Simulation summary

interfacial In dangling bond backed by two P and one O, with H added, in Al$_2$O$_3$ on In-terminated InP(001), in InP, 0.3 Å from the lower cation-terminated InP(001)/Al$_2$O$_3$ interface (no. 2) by DFT-HSE06 (remark: one site in one model; the defect moves or rebonds away from this site; a lower structure may be missing; a form with H as a separate proton is probably lower; not checked against measurements) → binding energy (positive if bound) relative to interstitial H 9.1 Å into the InP (Fermi level at the VBM of InP) -1.09 eV